Simulation summary

Task: estimate the DFT (PBE) result for MgSn2SSe2 (P-3m1, #164).
Answer: theoretical highest occupied to lowest unoccupied eigenvalue gap 0.016 eV

Task: estimate the PBE0@PBE result for Si substituting for Sb in Li3SbS3 (R-3) (1 in 4).
Answer: theoretical highest occupied to lowest unoccupied eigenvalue gap 2.035 eV, total spin moment ms of the cell 1 Bohr magnetons and maximum spin magnetic moment on a single atom 0.246 Bohr magnetons

Task: estimate the DFT (PBEsol) result for Sn substituting for Sb in Al3As2Sb (P3m1) (1 in 4) (remark: doubtful: the moment doesn't fit the electron count, so bands are partly filled on this k-mesh).
Answer: theoretical highest occupied to lowest unoccupied eigenvalue gap 0.000 eV

Q: What does optB88-vdW give for germanium-site magnesium in ordered Si0.5Ge0.5 (R-3m, #166) (site fraction 1/14)?
A: The theoretical highest occupied to lowest unoccupied eigenvalue gap is 0.000 eV.

Task: estimate the vdW-DF-cx result for In7PAs6 (R3, #146).
Answer: theoretical highest occupied to lowest unoccupied eigenvalue gap 0.000 eV

Q: What does vdW-DF-cx give for the neutral bromine self-interstitial in CdCl2-type cadmium dibromide (36-site supercell)?
A: The theoretical highest occupied to lowest unoccupied eigenvalue gap is 0.431 eV.

Q: What does DFT-LDA give for aluminum-site silicon (next to 1 As and 3 Sb) in In5Al2As5Sb2 (R3m, #160) (Si doping level: 16.7%)?
A: The theoretical highest occupied to lowest unoccupied eigenvalue gap is 0.000 eV.

Q: What does r2SCAN meta-GGA give for a neutral Cr vacancy in CrSBr (Pmmn) (36-atom cell)?
A: The theoretical highest occupied to lowest unoccupied eigenvalue gap is 0.167 eV.

Q: What does PBE+D3(BJ) give for selenium-site chlorine (next to 2 Hg and 2 Zn) in Cd2Hg3ZnSe6 (Cm, #8) (Cl doping level: 8.33%)?
A: The theoretical highest occupied to lowest unoccupied eigenvalue gap is 0.000 eV.

Task: estimate the PW91 result for neutral indium on the scandium site in In2ScAlO4 (P-3m1, #164) (32-site supercell).
Answer: theoretical highest occupied to lowest unoccupied eigenvalue gap 0.000 eV

Task: estimate the HSE06@PBE result for a neutral oxygen vacancy defect (6-fold site) in BaPbZr2O6 (Amm2, #38) (30-site supercell) (remark: doubtful).
Answer: theoretical highest occupied to lowest unoccupied eigenvalue gap 0.313 eV

Task: estimate the r2SCAN+rVV10 result for hessite (disilver telluride).
Answer: theoretical highest occupied to lowest unoccupied eigenvalue gap 0.000 eV